{"formula": "galena (lead sulfide)", "case": "(001) slab, 6.0-Å-thick slab", "xc": "r²SCAN", "IP [eV]": 4.66, "measured": "PbS (Fm-3m): ionisation energy 5 eV (photoemission threshold)"}
{"formula": "W2CuAl5", "sg": "Cmmm", "case": "Cr substituting for W (next to 12 Al), under +1.6% of biaxial strain in the (110) plane, 12.5% Cr", "xc": "GGA-PBE", "unit cell dimension a [angstrom]": 5.322, "lattice parameter b [angstrom]": 5.435, "lattice parameter c [angstrom]": 8.382, "average distance from the impurity site to the 12 nearest atoms [angstrom]": 2.806, "atomic volume change ΔΩ/Ω0 [%]": -0.218}